Calculated properties

According to transition-state theory on rev-vdW-DF2//r2SCAN+rVV10, the reaction O-SiH(NMe2)2* → O-SiH2(NMe2)* + MeN=CH2 (β-hydride elimination; following O-H* + SiH(NMe2)3 → O-SiH(NMe2)2* + HNMe2; the grafted Si is bonded to one O of the surface) on α-cristobalite SiO₂(101) surface with a single-silanol density of 4.9 nm⁻² (1.63 nm² cell) (remark: not checked against measurements; a lower path may exist) has a log10 of the rate constant of crossing the barrier in s⁻¹ (100 °C) of -25.8, a log10 of the rate constant of crossing the barrier in s⁻¹ (200 °C) of -17.7, a log10 of the rate constant of crossing the barrier in s⁻¹ (300 °C) of -12.5 and a log10 of the rate constant of crossing the barrier in s⁻¹ (400 °C) of -8.8.
At the transition-state theory on r2SCAN+rVV10 level, the reaction Si-H* + AlMe3 → Si-AlMe2* + CH4 (ligand exchange on a hydrogen-ended surface) on silicon (111) surface with one Si–H bond per top-layer atom (1.15 nm² cell) (remark: not checked against measurements) shows a log10 of the rate constant of crossing the barrier in s⁻¹ (from the adsorbed state, 300 °C) of 3.2 and a log10 of the rate constant of crossing the barrier in s⁻¹ (from the adsorbed state, 400 °C) of 4.5.